Simulation summary

compound; system; functional; distance from the Pb atom to its nearest neighbour, S (charge +2) [Å]; displacement of the Pb atom from the lattice site (charge +2) [Å]; distance from the Pb atom to its nearest neighbour, S (charge +1) [Å]; displacement of the Pb atom from the lattice site (charge +1) [Å]
wurtzite cadmium monosulfide; substitutional lead impurity at the cadmium site (PbCd); hybrid DFT (HSE06); 2.50; 0.02; 2.64; 0.03